FeSmB3O7 in Cmme, orthorhombic by PBE+U => volume 9.3 Å³ per atom
Pb2ZrGeO6 in Amm2, -1.2% biaxial strain in the (100) plane by revPBE => volume 14.3 Å³ per atom
Cu6SbAsSe8 in Amm2, orthorhombic, biaxial ε_∥ = +1.5%, (001) plane by PET-OMat-S (machine-learned potential) => volume 22.9 Å³ per atom
YLaNa2O4 in C2/m, monoclinic, uniaxial strain ∥ [100]: -1% by DFT (PBEsol) => volume 14.8 Å³ per atom